anti-Ruddlesden–Popper As2Ca4O / DFT-LDA / computed band gap: 1.10 eV
bismuth sulfide (Bi2S3), sheet, biaxial in-plane strain ε = +2% / PBEsol+D3(BJ) / ionization energy: 5.90 eV
Li2NbO6Sb (R-3, #148), in the Li2NbBiO6 lattice / HSE06@PBE / computed smallest direct gap: 4.292 eV
germanium selenide (GeSe), sheet, biaxial in-plane strain ε = +3% / PBEsol+SOC / electron affinity: 3.65 eV